First-principles data

1. Cu2Nb in I4/mmm, (100)-oriented surface, 4.1 Å film: vdW-DF3-opt2 work function 4.57 eV